monoclinic Rb2Bi4O11 [#12]; DFT (r2SCAN); formation energy: -1.1 eV per atom